Computed values

At the r2SCAN+D4 level, lithium aluminum ditelluride (space group No. 156) shows a ρ_calc of 4.06 g/cm³ and an E_compound − E_competing phases of 116 meV atom⁻¹. According to LDA, TiHfSi2 (space group No. 38) has a ρ_calc of 7.67 g/cm³ and a DOS at EF of 0.28 per eV per atom. According to r2SCAN, TaHf2Ge2 (space group No. 127) has a ρ_calc of 12.74 g/cm³, an atomisation energy per atom of 6.41 eV atom⁻¹ and a DOS at EF of 0.34 per eV per atom. At the r2SCAN level, Sc2NSe (space group No. 194) shows a ρ_calc of 4.94 g/cm³, an E_compound − E_competing phases of 82 meV atom⁻¹, an atomisation energy per atom of 5.77 eV atom⁻¹ and a DOS at EF of 0.47 per eV per atom.